Calculated properties

crystal & space group & case & theory & distance from Te to its nearest atom (at the core, charge +1) [Å] & Löwdin charge of Te (at the core, charge +1) [e] & Hirshfeld moment of Te (at the core, charge +1) [μB] & distance of its best site from the core's centre (charge +1) [Å] & excess Voronoi volume of its best site in the clean core (charge +1) [%] \\
\hline
Si (silicon) & Fd$\bar{3}$m, cubic & Te_Si at a 60-degree perfect dislocation, Burgers vector 1/2⟨110⟩, line along ⟨110⟩, glide plane (111), core structure: glide set, with a 5/7 ring and its core atoms paired along the line, one defect per 15.4 Å of line & DFT (r2SCAN) & 2.62 & 0.27 & 0.06 & 3.7 & 13.2 \\